According to GAM, Ti6Nb2PdPt3 (space group #107) (remark: doubtful: the cell and its end members may not have kept one structure) has an energy of mixing from Ti3NbPd2 and Ti3NbPt2 in the P4/mmm structure of -5.025 meV/atom. According to optB88-vdW, Ti3NbPdPt (space group #139) (remark: doubtful: it includes the strain energy of another functional's geometry) has an energy of mixing from Ti3NbPd2 and Ti3NbPt2 in the P4/mmm structure of -15.24 meV/atom.